CH2OH adsorbed on Ir(211) precovered with 1.6 (MeCp) per nm², 1.82 nm² cell by rev-vdW-DF2 => nearest-neighbour C_ads–Ir_surf distance 2.06 Å, nearest-neighbour O_ads–Ir_surf distance 2.26 Å, length of the C–H bond in the adsorbed state 1.10 Å, length of the C–O bond in the adsorbed state 1.50 Å, length of the O–H bond in the adsorbed state 0.98 Å